Calculated properties

compound & symmetry & system & theory & calculated band gap [eV] \\
\hline
Ti8In & I4/mmm & (001) surface, 3.9 Å film & DFT-HSE06 & 0.00 \\